Simulation summary

Within GGA-PBEsol, CsRbSnF₆ (No. 156) (remark: without LO-TO splitting) is found to have a top optical phonon of 538 cm-1.
The (110) surface of stishovite (SiO2) (P42/mnm) (11.9 Å film) was studied in GGA-PBEsol, where its mean distance to the nearest neighbour equals 1.730 Å, its distance between the film's outermost nuclei equals 11.34 Å and its shortest distance between two atoms equals 1.671 Å.
BaSc2ZrO6 (Pmc21) was studied in LDA (remark: doubtful: it includes the strain energy of another functional's geometry), where its energy of formation equals -3.79 eV/atom.
Y2Sc3N5 (C2/m) was studied in r²SCAN (remark: doubtful: it includes the strain energy of another functional's geometry), where its energy of formation equals -2.08 eV/atom.